Compound	Space group	System	Theory	Remark	Result
AlBr adsorbate on W(110)	-	-	optB88-vdW//rev-vdW-DF2	the same calculation in rev-vdW-DF2 missed its lab check on binding energies	harmonic free energy of adsorption at 10 Pa (200 °C) -1.58 eV; harmonic free energy of adsorption at 10 Pa (300 °C) -1.34 eV; harmonic free energy of adsorption at 10 Pa (400 °C) -1.11 eV
alpha-aluminum(III) oxide	R3̄c	oxygen self-interstitial complexed with a silicon atom occupying an aluminum lattice site, lowest-energy configuration for each charge state	HSE06	not checked against measurements	lowest principal value of the elastic dipole (positive if it expands the crystal) (charge +1, Fermi level at the valence band top) 4.3 eV; middle principal value of the elastic dipole (positive if it expands the crystal) (charge +1, Fermi level at the valence band top) 10.3 eV; highest principal value of the elastic dipole (positive if it expands the crystal) (charge +1, Fermi level at the valence band top) 22.1 eV
reaction MoCp(CO)2(NO)* → MoCp(CO)2* + NO* on Mo(321)	-	-	optB88-vdW//rev-vdW-DF2	this method puts whole depositions too far uphill	reaction energy (each species adsorbed separately) -0.11 eV
bare Cu(111) surface	-	(diisopropylamino)silane adsorbed, 0.88 nm² periodic slab, gas held at 10 Pa	transition-state theory on optB88-vdW//r2SCAN+rVV10	not checked against measurements	log10 of the equilibrium fractional coverage by the intact molecule, ignoring reactions (250 °C) -7.6
elemental ruthenium (Ru)	P6₃/mmc	interstitial hydrogen at the prism-plane ⟨a⟩-type edge dislocation, 1/3⟨11-20⟩(11̄00) slip system, line direction ξ = [0001], 1 defect per 8.5 Å of line length	PBEsol	-	distance from H to its nearest atom (in the bulk) 1.92 Å; Löwdin charge of H (in the bulk) -0.12 e
substrate-free HfO₂ film with a thickness of 8 cation layers, cut parallel to the (101) plane of the polar Pca21 crystal	-	polar axis: c, cell area: 36 Å², adsorbed H₂O: 1 per face, H⁺ moved from positive to negative face: 1	one-shot HSE06 on r2SCAN+rVV10 orbitals and geometries	this method missed its lab check; sensitive to the arrangement of H; the k-mesh can miss a band edge	ionisation energy (from the bulk band edge, polarization's positive face) 7.12 eV; ionisation energy (from the bulk band edge, polarization's negative face) 7.38 eV
clean rutile TiO₂(110)	-	C atom (in C6H18HfN3; bonded to 3 H and N; one of 6 alike) of the adsorbed product of the step Hf(NMe2)4 → Hf(NMe2)3* + NMe2*, at a coverage of 0.87/nm²	r2SCAN ΔSCF on r2SCAN+rVV10 geometries	its lab check passed, but had no case like this; the product may have lower forms	core-level C 1s binding energy (from the vacuum level of the adsorbate-free surface, calibrated to one measured line) 290.88 eV
shorted BaTiO₃-based FeCAP (P4mm phase, (001) orientation) with Pt(001) electrodes	-	17 cation planes thick, ending in TiO2, fcc Pt strained to fit the film, abrupt single-domain model	HSE06 band edges on the r2SCAN+rVV10 line-up	this method missed its lab check; carriers spilled into the film in r2SCAN+rVV10, so barriers and fields reflect a pinned band edge, not the interface	electron barrier (interface that the polarization points away from) 0.71 eV; electron barrier (interface that the polarization points toward) 0.10 eV; hole barrier (interface that the polarization points away from) 2.61 eV; hole barrier (interface that the polarization points toward) 3.22 eV
gas-phase dissociative ionization e⁻ + AlCpCl2 → AlCpCl + Cl⁺ + 2 e⁻	-	-	PBE0-D3(BJ)//ωB97X-D3(BJ)	not checked against measurements	thermochemical threshold energy at 0 K 17.70 eV
rutile tin(IV) oxide	-	germanium atom occupying a tin lattice site	r2SCAN with HSE06 band edges	-	highest stable charge 1 e; lowest stable charge 0.00 e
cobalt metal (Co)	P6₃/mmc	decohesion at a (0001) layer of molybdenum atoms substituting for cobalt, Mo coverage 4.78 atoms nm⁻² or 1 per 4 primitive 1×1 cells, no net cell charge, cleavage through a 1.98 Å interlayer gap	PBEsol	-	rigid separation energy (at a rigid opening of 2.2 Å) 4.886 J/m²; rigid separation energy (rigidly separated, far apart) 5.273 J/m²
gaseous RuHCl3⁺	-	doublet, rearranged, cation of: trichlorohydridoruthenium	ωB97M-V//ωB97X-D3(BJ)	a ground state's spin is unsure	electronic energy of the quartet relative to the doublet 0.48 eV